Computed values

- second transition state in the aqueous cleavage of the Zr-O bond of Zr(OH)3-OZr(OH)3 (a cluster model of ZrO2) by acetic acid, 3 further explicit waters, etchant at 1 mol/L, a path on which the metal first binds the new group; at this point: H transfer: B3LYP-D4/C-PCM Zr–O_LG distance (LG: leaving group) 2.379 angstrom, magnitude of the imaginary frequency ν‡ 746 cm-1
- first intermediate on the reaction path for Zr–O cleavage by HF$_2$⁻(aq) in ZrO$_2$ modeled as the Zr(OH)$_3$-OZr(OH)$_3$ cluster, 2 further explicit waters, etchant at 1 mol/L, a path on which the metal first binds the new group; at this point: with the bond whole and a new group other than water on the metal: B3LYP-D4/C-PCM Zr–O_LG distance (LG: leaving group) 1.983 angstrom, internuclear separation R(Zr–F) of the new bond 2.034 angstrom, entering group–reaction centre–leaving group bond angle 99 deg
- third transition state in the aqueous cleavage of the Zr-O bond of ZrF3-OSi(OH)3 (a cluster model of a silicate of Zr) by HCl, 3 further explicit waters, etchant at 1 mol/L, its parts already together, a path on which the metal first binds the new group; at this point: Zr-O breaks: B3LYP-D4/C-PCM Zr–O_LG distance (LG: leaving group) 2.727 angstrom, magnitude of the imaginary frequency ν‡ 77 cm-1